First-principles data

When a Hf-for-Al substitution adjacent to a Ti-for-Al substitution in aluminium nitride is calculated with HSE (remark: another spin is within 0.1 eV), the defect magnetic moment μ in the q = -1 state is 3 μ_B.
When a S-for-O substitution adjacent to a Sr-for-Hf substitution in m-hafnium(IV) oxide is calculated with HSE, the defect magnetic moment μ in the q = +2 state is 0 μ_B, the defect magnetic moment μ in the q = 0 state is 0 μ_B and the defect magnetic moment μ in the q = -2 state is 0 μ_B.
We ran HSE on a S-for-C substitution adjacent to interstitial F in 4H-carborundum and found that its defect magnetic moment μ in the q = +3 state is 0 μ_B, its defect magnetic moment μ in the q = +1 state is 0 μ_B, its defect magnetic moment μ in the q = 0 state is 1 μ_B and its defect magnetic moment μ in the q = -1 state is 0 μ_B.
When an O-for-P substitution adjacent to a Sn-for-In substitution in indium monophosphide is calculated with HSE, the defect magnetic moment μ in the q = +2 state is 0 μ_B and the defect magnetic moment μ in the q = 0 state is 0 μ_B.
When a Cl-for-O substitution adjacent to a Si-for-Zn substitution in zinc monoxide is calculated with HSE, the defect magnetic moment μ in the q = +3 state is 0 μ_B.
We ran HSE on interstitial H in rhombohedral lanthanum aluminium oxide and found that its defect magnetic moment μ in the q = +1 state is 0 μ_B and its defect magnetic moment μ in the q = -1 state is 0 μ_B.
We ran HSE on a Mg-for-Cu substitution adjacent to a N-for-O substitution in cuprite (red copper oxide) (remark: Mg_Cu–N_O(0) has rearranged away from the named sites) and found that its defect magnetic moment μ in the q = 0 state is 0 μ_B.
We ran HSE on a F-for-O substitution adjacent to a Li-for-Ga substitution in beta-gallium sesquioxide (No. 12) (remark: another spin is within 0.1 eV) and found that its defect magnetic moment μ in the q = +2 state is 3 μ_B.
We ran HSE on an In-site vacancy adjacent to interstitial F in bixbyite diindium trioxide (remark: v_In–F_i(0) can rearrange into a lower defect; the host may rearrange around v_In–F_i(0); v_In–F_i can rearrange into a lower defect) and found that its defect magnetic moment μ in the q = 0 state is 2 μ_B.
We ran HSE on B on Ga's site next to Sc on Ga's site in wurtzite GaN (P63mc) and found that its defect magnetic moment μ in the q = +1 state is 1 μ_B and its defect magnetic moment μ in the q = 0 state is 0 μ_B.
When substitutional As adjacent to a Si self-interstitial in elemental silicon is calculated with HSE, the defect magnetic moment μ in the q = +3 state is 0 μ_B and the defect magnetic moment μ in the q = +1 state is 0 μ_B.
When a vacancy of O next to a vacancy of O in monoclinic ZrO2 (P21/c) is calculated with HSE (remark: another spin is within 0.1 eV), the defect magnetic moment μ in the q = +2 state is 2 μ_B and the defect magnetic moment μ in the q = -2 state is 0 μ_B.
When a Si-for-In substitution in CuAu-I ordered In₀.₅Ga₀.₅As (ordered alloy phase) is calculated with HSE, the defect magnetic moment μ in the q = +1 state is 0 μ_B.
We ran HSE on an O-for-N substitution adjacent to a Si-for-B substitution in zinc-blende boron nitride and found that its defect magnetic moment μ in the q = +2 state is 0 μ_B and its defect magnetic moment μ in the q = 0 state is 0 μ_B.
We ran HSE on a germanium–silicon divacancy in zinc-blende Si₀.₅Ge₀.₅ (ordered alloy phase) (remark: v_Ge–v_Si(0) can rearrange into a lower defect; v_Ge–v_Si can rearrange into a lower defect; another spin is within 0.1 eV) and found that its defect magnetic moment μ in the q = 0 state is 2 μ_B.
When substitutional Al adjacent to substitutional Si in carbon (No. 227) is calculated with HSE, the defect magnetic moment μ in the q = +1 state is 0 μ_B, the defect magnetic moment μ in the q = 0 state is 1 μ_B, the defect magnetic moment μ in the q = -1 state is 0 μ_B and the defect magnetic moment μ in the q = -3 state is 0 μ_B.
We ran HSE on a Sb-for-Sn substitution adjacent to interstitial H in cassiterite (tin(IV) oxide) and found that its defect magnetic moment μ in the q = +2 state is 0 μ_B.
We ran HSE on a Na-for-Sn substitution adjacent to an O-site vacancy in tetragonal tin(II) oxide and found that its defect magnetic moment μ in the q = +1 state is 0 μ_B.
When a La-site vacancy in hexagonal lanthanum sesquioxide is calculated with HSE, the defect magnetic moment μ in the q = -3 state is 0 μ_B.
We ran HSE on F on O's site next to N on O's site in rutile GeO2 (P42/mnm) and found that its defect magnetic moment μ in the q = +1 state is 1 μ_B and its defect magnetic moment μ in the q = 0 state is 0 μ_B.
When substitutional Ga adjacent to substitutional Ga in germanium is calculated with HSE (remark: Ga_Ge–Ga_Ge(0) may not be converged), the defect magnetic moment μ in the q = 0 state is 0 μ_B.
We ran HSE on a Si-for-Ga substitution adjacent to interstitial F in indium gallium zinc oxide (No. 10) (ordered alloy phase) (remark: Si_Ga–F_i(0) can rearrange into a lower defect; Si_Ga–F_i can rearrange into a lower defect) and found that its defect magnetic moment μ in the q = 0 state is 0 μ_B.
We ran HSE on a F-for-O substitution adjacent to a Si-site vacancy in hafnon (hafnium(IV) silicate) (remark: F_O–v_Si can rearrange into a lower defect) and found that its defect magnetic moment μ in the q = -3 state is 0 μ_B.
When a N-for-S substitution adjacent to a Mo-site vacancy in molybdenite (moly disulfide) (No. 194) is calculated with HSE (remark: N_S–v_Mo(-1) can rearrange into a lower defect; N_S–v_Mo can rearrange into a lower defect; another spin is within 0.1 eV), the defect magnetic moment μ in the q = -1 state is 0 μ_B.